Simulation summary

We ran PBEsol on CdInAlO4 [R3m] (-1.6% biaxial strain in the (11-20) plane) and found that its unit-cell parameter c is 26.57 Å, its D_calc is 6.226 g/cm^3, its avg. NN distance r_NN is 1.978 Å, its minimum distance from O to its nearest neighbors is 1.827 Å, its longest O bond length in the first coordination shell is 2.216 Å and its out-of-plane strain normal to (11-20) is 1.987 %.

We ran rev-vdW-DF2 on Zn2CdPbO4 [P4mm] (remark: doubtful) and found that its unit-cell parameter c is 7.616 Å.

We ran PBE on Ag2CdSn [P3m1] (biaxially strained by +1.5% in the (10-10) plane) and found that its unit-cell parameter c is 9.922 Å, its D_calc is 8.599 g/cm^3, its avg. NN distance r_NN is 2.956 Å, its minimum distance from Sn to its nearest neighbors is 3.090 Å, its longest Sn bond length in the first coordination shell is 3.399 Å and its out-of-plane strain normal to (10-10) is -2.880 %.

We ran r²SCAN on Pt6Ge2Si [P-6] (biaxially strained by -0.8% in the (11-20) plane) and found that its unit-cell parameter c is 3.555 Å, its D_calc is 16.33 g/cm^3, its avg. NN distance r_NN is 2.462 Å, its minimum distance from Pt to its nearest neighbors is 2.381 Å, its longest Pt bond length in the first coordination shell is 2.988 Å and its out-of-plane strain normal to (11-20) is 1.477 %.

When NiCuAl [I4mm] (biaxially strained by +2% in the (100) plane) is calculated with PBEsol, the unit-cell parameter c is 8.440 Å, the D_calc is 7.034 g/cm^3, the avg. NN distance r_NN is 2.454 Å, the minimum distance from Cu to its nearest neighbors is 2.500 Å and the longest Cu bond length in the first coordination shell is 2.967 Å.